First-principles data

| Compound | Case | Method | Remark | Result |
|---|---|---|---|---|
| N replacing O near the interface of an amorphous Al2O3 layer on amorphous In3GaZn2O8 | 0.1 Å into the amorphous In3GaZn2O8 from interface 1 | r2SCAN meta-GGA | one site in one model; a metastable level in HSE06; the glass itself may hold the carrier; the same calculation in HSE06 missed its lab check | E_t − E_v (+1/0), a-In3GaZn2O8 0.56 eV; E_t − E_v (0/-1), a-In3GaZn2O8 0.80 eV |
| Si replacing Hf near the interface of an amorphous HfO2 layer on amorphous In3GaZn2O8 | 0.2 Å into the amorphous In3GaZn2O8 from interface 1, at a site bonded to 6 O | TASK | one site in one model; the glass itself may hold the carrier; includes a wider rearrangement of the stack; involves a charge at which the stack's own anions bond to each other; not converged with the cell's size; the same calculation in HSE06 missed its lab check | E_t − E_v (+2/0), a-In3GaZn2O8 0.01 eV |